DFT results

Crystal	Space group	System	Theory	Energy relative to the Cm order with 48% unlike pairs [meV/atom]
monoclinic Mg₃Zn₄O₇	Cm	Cm configuration, 43% heteroatomic pairs	MACE-MPA-0 (machine-learned potential)	1.115